Calculated properties

(001)-oriented pyrite-type FeTe2 surface, 6.2 Å slab | r2SCAN+rVV10 | surface energy: 1.0 J/m2
La4PdPSe2 (P2/m) | HSE06 | bulk modulus: 69 GPa
ordered GaTe0.5Se0.375S0.125 (P1), substitutional iodine impurity at the selenium site (site 2 of 3), 1/6 substitution | HSE06+D3(BJ) | calculated widest gap near the Fermi level: 0.544 eV | calculated gap between filled and empty levels: 0.000 eV
Na2LiMoO3F3 (R3) | CHGNet 0.3.0 (machine-learned potential) | volume: 13 Å³/atom
SnSi11 (P31m), neutral vacant silicon site (site 5 of 5), in the silicon-rich limit, using a cell of 36 atoms | HSE06 (remark: doubtful: it includes the strain energy of another functional's geometry) | formation energy: 4.2 eV
YRh4Si2 (P4_2/mnm) | HSE06 | density of states within about 0.4 eV of the Fermi level: 0.410 states/eV per atom
Zr3Mo3N4 (R32), neutral vacant nitrogen site (site 2 of 2), periodic cell with 40 atoms | r2SCAN | mean outward shift of the defect site's first shell of neighbours: 0.034 Å | largest shift of a host atom: 0.132 Å
RhCo8 (I4/mmm), neutral vacant cobalt site (next to 10 Co and 2 Rh), periodic cell with 27 atoms | r2SCAN | density of states within about 0.4 eV of the Fermi level: 0.772 states/eV per atom | spin polarisation near the Fermi level: -60.76 % | net spin moment of the cell: 45.76 μB | largest spin moment on one atom: 2.033 μB
Sc2RhGa3 (P63/mmc), (10-10) surface, 4.5 Å film | r2SCAN | density of states within about 0.2 eV of the Fermi level: 0.718 states/eV per atom
ordered Sn0.75Si0.25STe (P1) | LDA (remark: doubtful: it includes the strain energy of another functional's geometry) | energy of mixing from SiSTe and SnSTe in the P21/c structure: -1.757 meV/atom
(001)-oriented ScNbB3 surface (Cmcm), 7.8 Å slab | PET-MAD-S 1.6 (machine-learned potential) | surface energy: 3.4 J/m2
(11-20)-oriented ordered ZnS0.25Se0.75 surface (P3m1), 3.9 Å slab | HISS | calculated band gap: 4.2 eV
Hf3N2O3 (Cm), substitutional selenium impurity at the nitrogen site (site 1 of 4), 1/8 substitution | TM (remark: doubtful: it includes the strain energy of another functional's geometry) | substitution energy: 3.3 eV
Ca4PdPt3In2 (P1) | PET-OMAD-S (machine-learned potential) | shear modulus (Hill average): 28.23 GPa | Young's modulus (Hill average): 74.86 GPa | highest zone-centre vibration of the computed cell: 208.4 cm⁻¹ | energy of mixing from Ca2Pt2In and Ca2Pd2In in the C2/c structure: -0.990 meV/atom | Poisson's ratio (Hill average): 0.326 | longitudinal speed of sound in a polycrystal: 3.670 km/s
ordered Mg0.8Cd0.2Te (R3m) | SCAN (remark: doubtful: it includes the strain energy of another functional's geometry) | formation energy: -0.9 eV/atom
Nb10FeCo (I4/mmm) | PET-OMat-S (machine-learned potential) | bulk modulus: 180 GPa
SrPd2Ga (P63/mmc), (10-10) surface, 7.5 Å film | PBEsol (remark: doubtful) | density of states within about 0.2 eV of the Fermi level: 0.316 states/eV per atom
Ti2VSi3 (Amm2) | PBEsol | density of states within about 0.2 eV of the Fermi level: 0.654 states/eV per atom | shear modulus (Hill average): 86.42 GPa | Young's modulus (Hill average): 219.8 GPa | Poisson's ratio (Hill average): 0.272 | longitudinal speed of sound in a polycrystal: 7.673 km/s | transverse speed of sound in a polycrystal: 4.295 km/s
Cs3CrF6 (Fm-3m) | r2SCAN (remark: doubtful) | mean electron effective mass: 1.89 m_e
Ti2BiSb (P2_1) | PET-MAD-S 1.6 (machine-learned potential) | formation energy: -0.4 eV/atom
(100)-oriented MgAg2SiS4 surface (I-42m), 11.0 Å slab | HSE06 | surface energy: 0.7 J/m2
FeSi-type RuSi (P2_13), substitutional cadmium impurity at the silicon site, 1/16 substitution | HSE06 (remark: doubtful: it includes the strain energy of another functional's geometry) | substitution energy: 3.9 eV
La3AlGa4SnO14 (P3) | HSE06 | density: 5.815 g/cm³ | mean distance to the nearest neighbour: 1.904 Å | lattice constant a: 8.265 Å | lattice constant c: 5.142 Å | mean distance from Ga to its 4 nearest neighbours: 1.850 Å | mean distance from Al to its 4 nearest neighbours: 1.757 Å
Pt3Al (P4/mbm), As substituting for Al, 1 in 8 | PBEsol | substitution energy: 2.3 eV
(100)-oriented In8Sn3 surface (C2/m), 10.2 Å slab | vdW-DF | density of states within about 0.2 eV of the Fermi level: 0.390 states/eV per atom
Y8CTe3S3 (R-3m), neutral vacant tellurium site, 30-atom cell, μi = μi(pure element) | PET-OMAD-S (machine-learned potential) | formation energy: 3.3 eV
La5PtZn4 (P4/mmm) | r2SCAN | volume: 26 Å³/atom
Ga2Al4As5Sb (R3), substitutional silicon impurity at the gallium site (next to 4 As), 1/8 substitution | HSE06 (remark: doubtful: it includes the strain energy of another functional's geometry) | substitution energy: 2.0 eV
Hf2NiAl3 (R-3m), substitutional niobium impurity at the hafnium site, 1/8 substitution | SG4 | density of states within about 0.4 eV of the Fermi level: 0.787 states/eV per atom
MgMnP (P4/nmm), substitutional lead impurity at the magnesium site, 1/8 substitution | LDA (remark: doubtful: it includes the strain energy of another functional's geometry) | substitution energy: 5.5 eV
CdO (P3m1), substitutional aluminum impurity at the cadmium site (site 2 of 6), 1/24 substitution | r2SCAN+D3(BJ) | substitution energy: -4.9 eV
Mg2ZrPt3 (P4/mmm), neutral vacant platinum site (next to 4 Mg, 4 Pt and 4 Zr), periodic cell with 24 atoms | MS-B86bl | density of states within about 0.4 eV of the Fermi level: 0.517 states/eV per atom